DFT results

compound	case	functional	calculated bandgap [eV]
InGaSTe	2D sheet	PBEsol	1.57